Simulation summary

ZnSbSe2S (P-1)
functional: r2SCAN+D3(BJ)
remark: without LO-TO splitting
highest-frequency Γ mode without LO–TO splitting: 362 cm^-1

rubidium silver selenide RbAgSe (P4/nmm)
functional: r²SCAN
minimum optical phonon frequency ω$_{min}$ at the Γ point (imaginary modes negative): 33.67 cm^-1

CdSnGe$_{2}$As$_{4}$ (I-4)
functional: HSE
DOS within ~0.4 eV of E$_{F}$: 0.333 states/eV per atom

In2SeS5 (P1)
functional: M08-HX
calculated energy band gap: 4.22 eV

AlB2-type TiB2 (P6/mmm), -1.5% uniaxial strain along [11-20]
functional: MS1
calculated energy band gap: 0.00 eV
lab value: unstrained TiB2 (P6/mmm): band gap = 0 eV (a metal, no gap)

Li$_{2}$BiSbO$_{4}$ (P2/m)
functional: r2SCAN+D3(BJ)
calculated energy band gap: 0.73 eV

tantalum ruthenium germanide TaRu$_{3}$Ge$_{2}$ (P4/mmm)
functional: HSE
minimum optical phonon frequency ω$_{min}$ at the Γ point (imaginary modes negative): 63.90 cm^-1

beryllium copper gallium sulfide BeCuGaS$_{3}$ (Cm), lattice parameters set to BeCuGaSe$_{3}$ values
functional: SevenNet-0+D3(BJ) (machine-learned potential)
minimum optical phonon frequency ω$_{min}$ at the Γ point (imaginary modes negative): 85.17 cm^-1